At the PET-OMat-S (machine-learned potential) level, Au2In (space group Fd-3m) shows an average volume per atom of 20.9 Å3/atom.